orthorhombic Ac₂OsN₃ in Immm by r²SCAN+rVV10 => modulus of elasticity in shear 76 GPa, Young's modulus 197 GPa
(101) triclinic InRh₁₂Sb₁₀Se₁₃ surface in P1 by r2SCAN => molecular H₂ adsorption energy (DFT, r2SCAN) -0.64 eV
orthorhombic Sc₂Co₂NiSi in Cmcm by r2SCAN => cell volume per atom 13.7 Å^3/atom
Sr2ScGaSiO3 in P4/nmm by r²SCAN+rVV10 => calculated band gap E_g 0.00 eV